{"compound": "trigonal HfNb2Te6", "space_group": "No. 162", "method": "rVV10", "lowest Γ-point phonon frequency excluding acoustic modes (imaginary reported as negative) [1/cm]": 68.54}
{"compound": "CrRh2", "space_group": "P63/mmc", "system": "+2% biaxial strain in the (11-20) plane", "method": "SevenNet-l3i5 (machine-learned potential)", "cell volume per atom [Å³ per atom]": 14}
{"compound": "rhombohedral GeSi3", "space_group": "No. 148", "system": "+0.5% biaxial strain in the (0001) plane", "method": "Tersoff (force field)", "energy difference ΔE with respect to the unstrained lattice [meV/atom]": 0.428, "mean in-plane stress (negative in compression) [GPa]": 0.741}
{"compound": "Ni9FeSn2", "space_group": "Immm", "method": "PET-OMat-S (machine-learned potential)", "bulk modulus B [GPa]": 168}
{"compound": "tetragonal Mg2PdSi2", "space_group": "No. 127", "method": "LDA", "remark": "doubtful: it includes the strain energy of another functional's geometry", "formation energy [eV atom⁻¹]": -0.4}
{"compound": "rhombohedral niobium gallium carbide", "space_group": "No. 166", "method": "r2SCAN", "phonon resistivity ρ_ph perpendicular to c at T = 300 K [μΩ·cm]": 32.66, "ρ_c (phonon-limited, 300 K) [μΩ·cm]": 34.81, "electron-phonon mass enhancement parameter λ": 0.785, "electron mean free path at 300 K [nm]": 4.132}
{"compound": "orthorhombic CaZnVO4", "space_group": "No. 74", "method": "PBEsol", "remark": "doubtful: the cell and its end members may not have kept one structure", "mixing energy relative to Ca2VO4 and Zn2VO4 in the Fd-3m structure [meV/atom]": 8.597}
{"compound": "1T-MnSe2", "space_group": "P-3m1", "system": "+2.25% biaxial strain in the (0001) plane", "method": "rVV10", "lowest Γ-point phonon frequency excluding acoustic modes (imaginary reported as negative) [1/cm]": 131.5}